First-principles data

According to r2SCAN on r2SCAN+rVV10 geometries, a C atom (in a molecule with no bond to the surface; bonded to 3 H and C; one of 2 alike) of intact adsorbed SiMe3(NEt2) on am-SiO<sub>2</sub> with a surface OH concentration of 4.1 per nm² (at a coverage of 0.69/nm²) (remark: one small patch, and a learned potential made the glass; the surface is metastable, as it has a lower form; at best metastable, as a reacted form is lower) has an initial-state Bader charge of C (no core hole) of 0.03 e, a Q<sub>Bader</sub> of C (final state, incl. core-hole charge) of -1.10 e, an adsorbate Bader electron gain in the core-hole state (overstates charge transfer) of 0.05 and a CLS_max − CLS_min for C 1s over like atoms (initial state) of 0.25 eV.